At the r²SCAN+rVV10 level, C4 Cu1 N4 Pd1 in No. 63 shows a site magnetic moment (max.) of 0.70 μB, a magnetic polarization J of 0.00 T and an energy of the lowest non-ferromagnetic order relative to the ferromagnetic state of -3 meV per magnetic atom.

At the r²SCAN+rVV10 level, CuMg2GaS4 in I-42m shows a net magnetic moment μ of 0.00 μ_B/atom.